DFT (r2SCAN) gives a Ba dopant on a Hf site adjacent to an O vacancy in monoclinic hafnium oxide (charge -2, on the O site with 3 Hf at 2.04 to 2.14 Å) (remark: the vacancy's electrons may be shared out unevenly) a net Bader charge of one oxygen atom located 3.1 Å from the centre of the defect of -1.32 e, a net Bader charge of one oxygen atom located 3.3 Å from the centre of the defect of -1.38 e, a mean QTAIM charge q(O) of 3 atoms 3.4 Å from the centre of the defect of -1.35 e, a net Bader charge of one oxygen atom located 3.7 Å from the centre of the defect of -1.31 e, a net Bader charge of one oxygen atom located 3.8 Å from the centre of the defect of -1.37 e and a net Bader charge of one oxygen atom located 5.0 Å from the centre of the defect of -1.29 e.